When the (1 0 0) face of manganese copper sulfide MnCu4S5 (space group I-4) (12.1 Å thick film) is calculated with PBEsol, the average nearest-neighbor distance ⟨dNN⟩ is 2.153 Å, the slab thickness d between the centres of the outermost atoms is 10.87 Å and the smallest interatomic separation is 2.047 Å.

When the (11-20) face of cesium lutetium telluride CsLuTe2 (space group R-3m) (4.4 Å thick film) is calculated with HSE06, the average nearest-neighbor distance ⟨dNN⟩ is 3.169 Å, the slab thickness d between the centres of the outermost atoms is 2.965 Å and the smallest interatomic separation is 2.913 Å.

When the (1 1 0) face of intermetallic Hf2TiNi (space group P4/mmm) (11.0 Å thick film) is calculated with r2SCAN, the average nearest-neighbor distance ⟨dNN⟩ is 2.679 Å, the slab thickness d between the centres of the outermost atoms is 8.867 Å and the smallest interatomic separation is 2.557 Å.

We ran HSE06 on the (11-20) face of V3PO7 (space group R3m) (4.0 Å thick film) and found that its average nearest-neighbor distance ⟨dNN⟩ is 1.668 Å, its slab thickness d between the centres of the outermost atoms is 2.766 Å and its smallest interatomic separation is 1.530 Å.

We ran PBEsol on the (1 0 0) face of strontium copper manganese germanide SrCuMnGe2 (space group I-4m2) (8.4 Å thick film) and found that its average nearest-neighbor distance ⟨dNN⟩ is 2.558 Å, its slab thickness d between the centres of the outermost atoms is 6.572 Å and its smallest interatomic separation is 2.368 Å.

When the (100) surface of MnAg3Se4 (space group I-42m) (8.8 Å film) is calculated with r2SCAN, the average nearest-neighbor distance ⟨dNN⟩ is 2.428 Å, the slab thickness d between the centres of the outermost atoms is 8.720 Å and the smallest interatomic separation is 2.267 Å.

We ran r2SCAN on the (1 1 0) face of zirconium gold boride Zr2AuB2 (space group Cmmm) (9.1 Å thick film) and found that its average nearest-neighbor distance ⟨dNN⟩ is 2.221 Å, its slab thickness d between the centres of the outermost atoms is 8.255 Å and its smallest interatomic separation is 1.677 Å.

We ran PBEsol on a (110) film of Co3Pt2Al (about 8 Å thick ({110} on the underlying tetragonal axes), with Ti for the outermost Al) and found that its average nearest-neighbor distance ⟨dNN⟩ is 2.443 Å, its separation of the outermost nuclei along the surface normal is 6.285 Å and its nearest-neighbour separation between a substitutional atom and the host film is 2.446 Å.

When the (001) surface of Fe6CoPd5 (space group Immm) (11.2 Å film) is calculated with PBEsol, the average nearest-neighbor distance ⟨dNN⟩ is 2.512 Å, the slab thickness d between the centres of the outermost atoms is 9.441 Å and the smallest interatomic separation is 2.383 Å.

We ran HSE06 on the (1 0 0) face of LaSeCl (space group Pnma) (18.8 Å thick film) and found that its average nearest-neighbor distance ⟨dNN⟩ is 2.969 Å, its slab thickness d between the centres of the outermost atoms is 17.98 Å and its smallest interatomic separation is 2.846 Å.

We ran r2SCAN on the (11-20) face of gold bismuth telluride AuBi2Te (space group R-3m) (6.3 Å thick film) and found that its average nearest-neighbor distance ⟨dNN⟩ is 2.903 Å, its slab thickness d between the centres of the outermost atoms is 4.502 Å and its smallest interatomic separation is 2.769 Å.

When the (0 1 0) face of Zr6C2O (space group Pnnm) (8.5 Å thick film) is calculated with r2SCAN, the average nearest-neighbor distance ⟨dNN⟩ is 2.235 Å, the slab thickness d between the centres of the outermost atoms is 7.194 Å and the smallest interatomic separation is 2.157 Å.

We ran HSE06 on the (11-20) surface of HgZnS2 (space group R3m) (7.9 Å film) and found that its average nearest-neighbor distance ⟨dNN⟩ is 2.348 Å, its slab thickness d between the centres of the outermost atoms is 6.678 Å and its smallest interatomic separation is 2.281 Å.

We ran r2SCAN on the (1 0 1) face of intermetallic Ru2PtGa3 (space group P4/mmm) (8.6 Å thick film) and found that its average nearest-neighbor distance ⟨dNN⟩ is 2.502 Å, its slab thickness d between the centres of the outermost atoms is 7.343 Å and its smallest interatomic separation is 2.446 Å.

When a (10-11) film of Ir3Sn4 (about 7 Å thick, with Pb for the outermost Sn) is calculated with PBEsol, the average nearest-neighbor distance ⟨dNN⟩ is 2.664 Å, the separation of the outermost nuclei along the surface normal is 5.746 Å and the nearest-neighbour separation between a substitutional atom and the host film is 2.715 Å.

We ran PBEsol on a thin film exposing the (100) face of intermetallic Mg3La2Pd2 (≈14-Å-thick layer with the outermost La substituted by Ce, indices in the ordered crystal's lattice basis) and found that its average nearest-neighbor distance ⟨dNN⟩ is 2.775 Å, its separation of the outermost nuclei along the surface normal is 12.46 Å and its nearest-neighbour separation between a substitutional atom and the host film is 2.803 Å.